harmonic transition-state theory on optB88-vdW//rev-vdW-DF2 predicts that the reaction Ru(acac)2(CO)2* → Ru(CH3C(O)CHC(CH2)O)(acac)(CO)2* + H* on Ru(10-15) precovered with 5.9 NH per nm² (1.69 nm² cell, acac: acetylacetonate) (remark: the same calculation in rev-vdW-DF2 missed its lab check on clean surfaces' barriers; the search may have missed a lower arrangement of the layer; may be too fast, as any rise to the separated fragments isn't counted) has a log10 of the forward rate constant in s⁻¹ (200 °C) of 4.9, a log10 of the forward rate constant in s⁻¹ (300 °C) of 6.2, a log10 of the forward rate constant in s⁻¹ (400 °C) of 7.2 and a log10 of the reaction probability per collision from the gas (300 °C, if the layer doesn't block it) of 0.0.

TASK on r²SCAN geometries gives bulk InSb (F-43m) in which 1.56% of the indium sites are occupied by zinc (impurity density 2.3×10²⁰ cm⁻³) (neutral dopants in a periodic supercell, lattice constants fixed at the undoped r2SCAN+rVV10 values, without SOC) (remark: not checked against measurements) a Fermi level below the valence band edge (undoped host with as many holes in rigid bands) of 0.134 eV and a density of states at the Fermi level (undoped host with as many holes in rigid bands) of 2.6e+21 per eV per cm³.

ωB97M-V/SMD//B3LYP-D4 predicts that the aqueous cleavage of the Ge-O bond of Ge(OH)3-OSiH3 (a cluster model of SiGe's oxide) by acid hydrolysis with H3O⁺ (1 further explicit water, etchant at 1 mol/L, associative path) (remark: this method missed its lab check; with so few waters the separated reactants lie too high, so the etchant seems too reactive) has an electronic energy of the product complex relative to the separated reactants of -23.6 kJ/mol.

rev-vdW-DF2 gives Ru/Si-terminated CsCl-type RuSi(110) precovered with 5.1 I per nm², with SiH2I adsorbed (supercell area of 0.97 nm²) a shortest bond from adsorbate Si to surface Ru of 2.43 Å, a shortest bond from adsorbate Si to surface Si of 2.81 Å, a shortest bond from adsorbate H to surface Ru of 1.72 Å, a longest Si-H bond length within the adsorbate of 1.70 Å and a Si-I bond length within the adsorbate of 2.48 Å.

HSE06 ΔSCF on r²SCAN+rVV10 geometries gives an N atom (in C6H14N; bonded to 2 C, and to Ge of the surface) of the adsorbed product of the step Ge-H* + SiH3(NiPr2) → Ge-NiPr2* + SiH4 on H-terminated Ge(100)-(2×1) (one H per dimer atom) (coverage 0.78 × 10¹⁴ cm⁻²) (remark: not checked against measurements; the product may have lower forms) a core-level N 1s binding-energy shift (relative to N bonded to 2 C and Si in gaseous SiH3(NiPr2)) of -1.62 eV.

HSE06 on r²SCAN geometries predicts that an O atom (bonded to 4 Zn; 3.91 Å from the defect) at interstitial H (charge -1; as H on metal; nearest metals Ga at 1.5 Å, Zn at 2.8 Å, Zn at 2.9 Å, Ga at 3.1 Å and Ga at 3.2 Å) in a-Ga-Zn-O (cation ratio Ga:Zn = 1:1) (remark: such values missed their lab check; a learned potential made the glass; usually not the lowest form at this charge) has a quadrupole coupling C_Q of ¹⁷O of 2.29 MHz.

r²SCAN with HSE06 band edges gives Ce on Ti's site in tetragonal PbTiO3 (space group P4mm) (remark: a charge may not be stable; such peaks were too low in GaN; not checked against measurements) an emission peak if radiative (hole capture at charge -1) of 1.75 eV.

RPBE//r²SCAN+rVV10 gives the etch step (*O)2Si(OH)2 + H2O(g) + H2O(g) → (*O)Si(OH)3 + *OH + H2O(g) (H2O breaking the Si-O back bond, with a second H2O as the proton's relay) on a-SiO2 with 4.1 OH/nm² (site with one Si atom initially bonded to four O atoms (1.60, 1.63, 1.64, 1.64 Å), 1.45 nm² surface cell) (remark: not checked against measurements; a better way to the gas may need less; one patch of a glass that a learned potential made; one site of one small amorphous model; the surface is metastable, as it has a lower form) a desorption energy of the gaseous product of 0.31 eV.

r²SCAN gives ordered Si-for-Mo substitution (1 per 16 Mo sites) in molybdenum (space group Im-3m, cubic) (uncharged Mo15Si ordered cell, symmetry Pm-3m, pulled along [100] under uniaxial stress) a volume change (at 1% tensile strain) of 0.5 %, a volume change (at 2.5% tensile strain) of 1.1 %, a volume change (at 5% tensile strain) of 2.2 %, a volume change (at 7.5% tensile strain) of 3.1 %, a volume change (at 10% tensile strain) of 4.0 % and a volume change (at 12.5% tensile strain) of 4.5 %.

r²SCAN on r²SCAN+rVV10 geometries gives a free-standing Hf0.5Zr0.5O2 slab (parent phase: monoclinic P21/c, orientation: (001), cation layers: 6) (planes alternating Hf and Zr, 2×1 in-plane supercell, unpassivated, 1 Ca substituting Hf plus 1 O vacancy per 53 Å² surface cell, dopants in the top cation layer at the lower-vacuum-level face of the undoped film) (remark: not checked against measurements) a solution energy (taking up rock-salt CaO and giving off monoclinic HfO2) of -0.826 eV per Ca and a change on doping in the vacuum-level step (face with the higher vacuum level before doping minus face with the lower vacuum level before doping) of 0.96 eV.

HSE06 on r²SCAN geometries gives a Ga atom (with a share of the trapped electrons; neighbours O at 1.91, 1.98, 2.08 and 2.10 Å; nearest metal In at 2.75 Å; 1.63 Å from the defect) at an O vacancy holding one H (charge -1; as H on metal; the missing O was bonded to 1 In and 2 Ga; nearest metals Ga at 1.6 Å, In at 1.7 Å, Ga at 2.1 Å, Ga at 3.2 Å and Ga at 3.8 Å) in a-In-Ga-O (cation ratio In:Ga = 1:2) (remark: such values missed their lab check; a learned potential made the glass; metals trap two of the electrons, and in HSE06 such forms are almost never as stable as charge +1; the sign means little, as η is near 1) a quadrupole coupling C_Q of ⁷¹Ga of -13.2 MHz and a field-gradient asymmetry η of 0.92.

r²SCAN predicts that the iron interstitial (Fe_{i}) in monoclinic hafnium(IV) oxide (space group P21/c, monoclinic) (N↑ − N↓ equivalent to 3 μB at q = +1 and 2 μB at q = 0) (remark: one vibration describes it poorly; the host also self-traps holes; such values missed their lab check) has an emission width at 0 K (hole capture at charge 0) of 0.39 eV.

PW6B95-D3(BJ)//ωB97X-D3(BJ) gives the reactant complex of the gas-phase protolysis Zn(C2H5)2 + (CH3)3CNH2 → Zn((CH3)3CNH)(C2H5) + C2H6 (singlet) (remark: not checked against measurements) an enthalpy at 298 K relative to the separated reactants of -43.9 kJ/mol.

r²SCAN gives the silicon–nitrogen complex (Si_{Y}–N_{O}) in cubic yttrium sesquioxide (space group Ia-3, cubic) (charge state 0, at the Y site coordinated by 6 O at 2.25–2.33 Å) a Bader charge of O (mean over 2 atoms 3.6 Å from the defect's centre) of -1.46 e, a Bader charge of Y (one atom 3.7 Å from the defect's centre) of 2.19 e, a Bader charge of O (one atom 3.8 Å from the defect's centre) of -1.47 e, a Bader charge of O (one atom 3.9 Å from the defect's centre) of -1.46 e, a Bader charge of Y (one atom 4.9 Å from the defect's centre) of 2.19 e and a Bader charge of O (one atom 5.0 Å from the defect's centre) of -1.45 e.

optB88-vdW//rev-vdW-DF2 gives the reaction Ni(tmeda)Cl* + Al(CH3)2Cl2* → Ni(tmeda)(CH3)Cl* + Al(CH3)Cl2* on Al-terminated NiAl(100) (tmeda: tetramethylethylenediamine) (remark: this method puts whole depositions too far uphill; a bond is so stretched that an adsorbate may be little more than its pieces) a reaction energy (each species adsorbed separately) of 0.35 eV.

RPBE ΔSCF on r²SCAN+rVV10 geometries predicts that an F atom (bonded to 3 Ti of the surface; one of 2 alike) of reacted hexafluoroacetylacetone (enol) (split into C5HF4O2 (on Ti), 2 × F (on Ti) and H (on Ti)) on bare (0001)-oriented titanium surface (coverage 0.84 × 10¹⁴ cm⁻²) (remark: its lab check passed, but had no case like this; other products may be lower) has a core-level F 1s binding energy (from the Fermi level, calibrated to one measured line) of 685.71 eV.

HISS gives a carbon substitutional on oxygen (C_{O}) in monoclinic zirconium(IV) oxide (space group P21/c, monoclinic) (on O bonded to 3 Zr at 2.09 Å on average, magnetization 2 μB per cell at charge +2 and 1 μB per cell at charge +1, not the lowest-energy form at charge +2) (remark: one charge is never the lowest (negative U); such values missed their lab check) a relaxation energy (charge +2, from the geometry of charge +1) of 1.08 eV, a Huang Rhys factor (charge +2, from the geometry of charge +1) of 24, an effective phonon energy (charge +2, along the +2/+1 configuration coordinate) of 39 meV, a relaxation energy (charge +1, from the geometry of charge +2) of 1.04 eV, a Huang Rhys factor (charge +1, from the geometry of charge +2) of 23 and an effective phonon energy (charge +1, along the +2/+1 configuration coordinate) of 39 meV.

DLPNO-CCSD(T)/CBS//B3LYP-D4 plus ωB97M-V/SMD solvation gives aqueous Si-O scission with HF2⁻ as the etching species (SiF3-OSiH3 cluster for SiO2) (extra explicit waters: 2, etchant: 1 M, mechanism: associative, path: alternative to the lowest found) (remark: this method missed its lab check; rough, as a constrained structure stands in for a saddle) a Gibbs energy barrier at 25 °C (largest rise from the reactants or any minimum reached first) of 38.2 kJ/mol.

ωB97X-D3(BJ) gives the Ga(CH3)I2 + HI → GaI3 + CH4 protolysis transition state in the gas phase (singlet-state reaction) a magnitude of the imaginary frequency of 1102 cm-1, a Ga-H distance (additional bond between the two reactants) of 1.89 Å, a Ga-H Mayer bond order (additional bond between the two reactants) of 0.13 and a total Hirshfeld charge on the first reactant's atoms of -0.04 e.

transition-state theory with Eckart tunneling on r²SCAN-D4//ωB97X-D3(BJ) gives the vapor-phase conversion of HfCl4 to Hf(CH3C(O)O)Cl3 by protonolysis with CH3C(O)OH (byproduct HCl) (remark: the same calculation in ωB97M-V missed its lab check on rates; overstated, as the saddle lies below the reactants) a log10 of the rate constant in cm³ molecule⁻¹ s⁻¹ (100 °C, high-pressure limit) of -12.3, a log10 of the rate constant in cm³ molecule⁻¹ s⁻¹ (200 °C, high-pressure limit) of -12.7, a log10 of the rate constant in cm³ molecule⁻¹ s⁻¹ (300 °C, high-pressure limit) of -13.0 and a log10 of the rate constant in cm³ molecule⁻¹ s⁻¹ (400 °C, high-pressure limit) of -13.1.

r²SCAN+rVV10 predicts that an O dangling bond (backed by one Hf) with added H near the interface of amorphous HfO2 on monolayer WS2 (2.0 angstroms inside the HfO2 (amorphous) from interface 1) (remark: one site in one model; a lower structure may be missing; not checked against measurements) has a binding energy (positive if bound) relative to a free H atom (charge 0 before and after) of 5.05 eV, a binding energy (positive if bound) relative to a free H atom (Fermi level at the VBM of monolayer WS2) of 5.05 eV, a binding energy (positive if bound) relative to a free H atom (Fermi level at mid-gap of monolayer WS2) of 4.41 eV and a binding energy (positive if bound) relative to a free H atom (Fermi level at the CBM of monolayer WS2) of 3.55 eV.

r²SCAN+rVV10 predicts that the band of the Hf-Cl stretch of Cl bonded to Hf and Ti (2 modes per cell) at the reacting site after the step HfCl4 → HfCl3* + Cl* on bare TiN(100) (1.2 nm² cell) (remark: such values missed their lab check in r2SCAN+rVV10; the product may have lower forms; less sure, as it couples to atoms that were held) has a harmonic wavenumber (intensity-weighted mean) of 343 cm-1.

r²SCAN molecular dynamics predicts that the recoil ejection of F from the surface of GaN(0001), with three F for every four top Ga atoms (kick along the outward normal to the F atom, which has 2 F-Ga bonds to the surface and lies 0.50 Å below the highest atom, 1.05 nm² cell at 0 K) (remark: not checked against measurements; the fragment may still share charge with the slab where its flight was stopped; from the kinematics of one elastic head-on hit from behind, so not a sputtering threshold) has a minimum He ion energy to give the threshold recoil of 10.7 eV, a minimum Ne ion energy to give the threshold recoil of 6.16 eV, a minimum Ar ion energy to give the threshold recoil of 7.05 eV, a minimum Kr ion energy to give the threshold recoil of 10.2 eV, a minimum Xe ion energy to give the threshold recoil of 13.9 eV and a minimum electron energy to give the threshold recoil of 50.8 keV.

r²SCAN on HSE06 geometries gives a selenium substitutional on oxygen (Se_{O}) in alpha-aluminum(III) oxide (charge +1, spin 1/2, about C2 symmetry, nucleus: O with 4 Al at 1.83 to 2.11 Å, 2.77 Å from the atom with the most spin, mean of 2 alike) (remark: this charge is never the stable one) a quadrupole coupling eQVzz/h of ¹⁷O of 2.34 MHz and a net spin on the atom (in its Voronoi cell) of 0.015 electrons.

B3LYP-D4/C-PCM gives the first transition state in the aqueous cleavage of the Ge-O bond of Ge(OH)3-OGe(OH)3 (a cluster model of GeO2) by HF (no further explicit waters, etchant at 1 mol/L, associative path; at this point: Ge-F forms and H transfer) a Ge-O distance (bond to the leaving group) of 1.742 Å, a magnitude of the imaginary frequency of 79 cm-1, a Ge-F distance (forming bond) of 2.539 Å and an angle between the forming bond and the bond to the leaving group of 70 degrees.

HSE06 on r²SCAN geometries gives a Ga atom (neighbours O at 1.84, 1.84, 1.85 and 1.86 Å; nearest metal Zn at 3.02 Å; 2.39 Å from the defect) at interstitial H (charge +1; as a hydroxyl; nearest metals Ga at 2.4 Å, Zn at 2.5 Å, Ga at 3.1 Å, Ga at 3.2 Å and Ga at 3.3 Å) in amorphous mixed oxide of indium, gallium and zinc in the atomic proportions 1:4:1 (remark: such values missed their lab check; a learned potential made the glass; includes a lasting rearrangement of the glass) a quadrupole coupling C_Q of ⁷¹Ga of 10.8 MHz and a field-gradient asymmetry η of 0.59.

rev-vdW-DF2 predicts that an ordered monolayer of the thiol C6H5F9S (R-SH → RS* + ½ H2, R = 1H,1H,2H,2H-perfluorohexyl) on bare (100)-oriented copper surface (coverage 2.63 molecules nm⁻², 1 per surface cell) (remark: not checked against measurements; without the metal adatoms that real thiolates bind) has a reaction energy per molecule (from the uncoated surface and the gas, negative if favourable) of -1.89 eV and a reaction energy per area (from the uncoated surface and the gas, negative if favourable) of -5.0 eV/nm².

TASK gives O-vacancy defect near the interface of an amorphous La2O3 film on amorphous SiO2 (at a depth of 3.3 Å in amorphous SiO2 from interface 1, 2-fold coordinated by Si) (remark: one site in one model; the same calculation in HSE06 missed its lab check) a transition level above valence band of amorphous La2O3 (+2/0) of 0.09 eV.

r²SCAN+rVV10 on rev-vdW-DF2 geometries predicts that an ordered monolayer of the amine C4H11N (R-NH2 → RNH2*, R = butyl) on bare (111)-oriented aluminum surface (coverage 4.15 molecules nm⁻², 2 per surface cell) (remark: not checked against measurements) has a work function of the uncoated surface of 4.15 eV.

LAK on r²SCAN geometries gives an O atom (bonded to 4 Zn; 3.50 Å from the defect) at an O vacancy (charge 0; the missing O was bonded to 4 Zn; nearest metals Zn at 1.7 Å, Zn at 1.7 Å, Zn at 1.8 Å, Zn at 2.4 Å and Zn at 3.2 Å) in a-In-Zn-O (cation ratio In:Zn = 1:5) (remark: such values missed their lab check; a learned potential made the glass) a quadrupole coupling C_Q of ¹⁷O of -2.03 MHz.

r²SCAN predicts that CuZn (space group Pm-3m) (in tension along [111], other stresses relaxed) (remark: past the first instability in r2SCAN) has a transverse strain (along [1-10], at 20% tensile strain) of -4.2 %.

optB88-vdW//rev-vdW-DF2 gives the reaction Si2Cl6* → SiCl2SiCl3* + Cl* on Si-terminated ZrSi2(021) (axes c < a < b) (remark: the same calculation in rev-vdW-DF2 missed its lab check; DFT didn't follow the whole path) an energy of the transition state relative to the gas-phase reactant of -0.43 eV.